Formula & Space group & Case & Functional & Remark & Result \\
\hline
Sc5AsSe4 & Immm & (100) surface, 5.7 Å film & r2SCAN & - & density of states within about 0.2 eV of the Fermi level 0.464 states/eV per atom \\
tin ditelluride (SnTe$_2$) & P6$_3$mc, #186 & Al-for-Sn substitution, on 1 of 8 sublattice sites & LDA & doubtful: it includes the strain energy of another functional's geometry & substitution energy -0.60 eV \\
ordered LaSe$_{0.8}$S$_{0.2}$ & I4/mmm, #139 & (110) slab, film thickness 6.0 Å & r2SCAN & - & work function 2.57 eV \\
ordered Mg$_{0.5}$Zn$_{0.5}$S & Pnma, #62 & (010) slab, film thickness 9.1 Å & r²SCAN+D3(BJ)-ATM & doubtful: it includes the strain energy of another functional's geometry & surface energy 0.83 J/m2 \\
Hf$_3$Ir$_3$Co$_3$Al$_2$In & Imm2, #44 & - & r2SCAN & - & Poisson's ratio (Hill average) 0.301; longitudinal speed of sound in a polycrystal 4.831 km/s; transverse speed of sound in a polycrystal 2.576 km/s; elastic Debye temperature 345.1 K \\
Cu$_3$Sn & I4/mmm, #139 & - & r2SCAN & - & lattice constant a 3.856 Å; lattice constant c 7.526 Å \\
NbCoGe & Pnma, #62 & (010) slab, film thickness 5.6 Å & r2SCAN & - & work function 4.54 eV \\
SrInAlTe$_4$ & P4/nbm, #125 & - & r²SCAN+rVV10 & - & volume 34.8 Å³/atom \\
HfSHBr & R3m, #160 & two-dimensional (2D) nanosheet, 1 ML & PBEsol & - & mean electron effective mass 2.17 m_e \\
BeCd3TeSe3 & R3m & - & PET-MAD-S 1.6 (machine-learned potential) & - & volume 26.9 Å³/atom \\
Ga$_5$PAs$_2$Sb$_2$ & P1, #1 & neutral interstitial Li atom, 30-site supercell, all Δμ = 0 relative to the elemental phases & HSE06 & doubtful: it includes the strain energy of another functional's geometry & formation energy 0.42 eV \\
LaRh$_2$Si$_2$ & I4/mmm, #139 & - & HSE06 & - & density of states within about 0.2 eV of the Fermi level 0.326 states/eV per atom \\
MgLaCu2 & - & (10-10) film, about 8 Å thick, with Co for the outermost Cu & HSE03 & - & calculated band gap 0.00 eV \\
K2B2Se7 & P-1 & neutral Se-on-B antisite, 44-atom cell & ωB97X & - & calculated gap between filled and empty levels 5.077 eV; net spin moment of the cell 1 μB; largest spin moment on one atom 0.425 μB \\
NbRhPtCu & I-4m2 & (100) surface, 7.8 Å film & vdW-DF3-opt1 & - & density of states within about 0.2 eV of the Fermi level 1.028 states/eV per atom \\
RhCo$_2$Al$_4$ & R$\bar{3}$m, #166 & neutral missing Co atom, cell size N$_{atoms}$ = 28 & PBEsol & - & density of states within about 0.4 eV of the Fermi level 0.501 states/eV per atom \\
ZnMnSiO5 & P-1 & Re substituting for Mn (site 1 of 2), 1 in 4 & r2SCAN & not the ground state; doubtful & substitution energy 1.18 eV \\
FeCo$_8$ & I4/mmm, #139 & - & HSE06 & doubtful: it includes the strain energy of another functional's geometry & formation energy -0.12 eV/atom \\
MgAgCl3 & R-3 & (11-20) surface, 9.7 Å film & r²SCAN+D4 & - & ionization energy 7.21 eV \\
ordered Cd$_{0.4}$Zn$_{0.6}$Te & Cm, #8 & neutral interstitial H atom, cell size N$_{atoms}$ = 30 & BEEF-vdW & doubtful: differences from other cells or methods may come from unequal k-meshes, smearings or other settings & largest spin moment on one atom 0.203 μB \\
B19 WIr & - & - & PET-MAD-S 1.6 (machine-learned potential) & - & formation energy -0.30 eV/atom \\
mitrofanovite Pt$_3$Te$_4$ & - & Zr-for-Pt substitution (next to 3 Pt and 3 Te), on 1 of 12 sublattice sites & HSE06 & - & density of states within about 0.4 eV of the Fermi level 0.298 states/eV per atom \\
CoPtNi2Si5 & P3m1 & (11-20) surface, 3.7 Å film & PBEsol & - & density of states within about 0.2 eV of the Fermi level 0.566 states/eV per atom; spin polarisation near the Fermi level -31.70 %; largest spin moment on one atom 0.955 μB \\
CuHg$_2$GaSe$_4$ & I$\bar{4}$2m, #121 & Cd-for-Hg substitution, on 1 of 8 sublattice sites & HSE06 & doubtful: it includes the strain energy of another functional's geometry & substitution energy -0.91 eV \\